At the DD-r²SCANH with spin-orbit coupling level, the sodium zirconium tin sulfide Na2ZrSnS4 [P2/c, monoclinic] shows an excess of the smallest direct bandgap over the fundamental bandgap at the DD-r2SCANH level of 0.24 eV. According to DD-r²SCANH with spin-orbit coupling, the lead oxide PbO [P4/nmm, tetragonal] has an excess of the smallest direct bandgap over the fundamental bandgap at the DD-r2SCANH level of 0.70 eV.